DFT (r2SCAN) run on Pr7Co6Al7 (space group P4/mbm) finished: density of electronic states at εF = 0.45 per eV per atom